Within PBEsol, the (010) surface of MgCdS2 in Pmc21 (14.1 Å film) is found to have an IP of 6.43 eV.
Within LDA, the neutral selenium vacancy (V_Se) in a sheet of Ga2TeSe (supercell of 32 atoms) is found to have an IP of 5.46 eV.
Within BLYP, an ultrathin sheet of InGa3Se3S is found to have an IP of 5.63 eV.
The (100) surface of In5PAs2Sb2 in I-4m2 (4.4 Å film) was studied in LDA, where its IP equals 4.83 eV.
Within AM05, the (001) face of monoclinic TiGeO4 in #14 (7.4 Å thick) is found to have an IP of 6.33 eV.
The (100) face of monoclinic potassium cadmium tin sulfide (K2CdSnS4) in #5 (7.1 Å thick) was studied in HISS, where its IP equals 6.61 eV.
An ultrathin sheet of triclinic CuC3NH4I in #2 (1-layer) was studied in r2SCAN+D3(BJ), where its IP equals 4.50 eV.
Within HSE06, the (110) surface of NaBa2O6I in Fm-3m (8.8 Å film) is found to have an IP of 6.67 eV.
Within MS-PBEl, an ultrathin sheet of rhombohedral stannic selenide (SnSe2) in #166 (3-layer-thick film) is found to have an IP of 6.06 eV.
Within HISS, the (001) face of monoclinic yttrium bismuth oxide (YBiO4) in #13 (10.9 Å thick) is found to have an IP of 9.08 eV.
The (001) surface of HfFe4Ge6 in I-42m (13.0 Å film) was studied in HSE06, where its IP equals 5.32 eV.
The (110) face of monoclinic copper antimony disulphide (CuSbS2) in #15 (4.9 Å thick) was studied in SOGGA, where its IP equals 4.86 eV. In the lab, CuSbS2 (phase not stated) shows an ionisation energy of 4.98 eV (surface cleaned in vacuo, thermally treated, XPS).
Within HISS, the (010) face of monoclinic Sc2Ge2Se5 in #8 (10.9 Å thick) is found to have an IP of 5.64 eV.
Within HSE06, the (11-20) face of trigonal BaIrGeO6 in #149 (10.2 Å thick) (remark: not the ground state) is found to have an IP of 7.23 eV.
The (100) surface of InGaSSe in Pmn21 (7.7 Å film) was studied in LDA, where its IP equals 5.81 eV.
Within r2SCAN+D3(BJ)-ATM, the neutral selenium vacancy (V_Se) (site 1 of 4) in a sheet of Mo3S2Se4 (supercell of 27 atoms) (remark: doubtful) is found to have an IP of 5.52 eV.